DFT results

NH3 adsorbed on amorphous SiO2 with 2.1 OSiMe3 and 2.1 OH per nm², coverage 0.69 per nm², intact
functional: r2SCAN+rVV10
remark: distant slab atoms move, so it may depend on the cell's size; one small patch, and a learned potential made the glass; the surface is metastable, as it has a lower form
shortest hydrogen bond (O-H···N, from the surface's H to the acceptor): 1.66 Å
largest change in N-H bond length on adsorption: 0.004 Å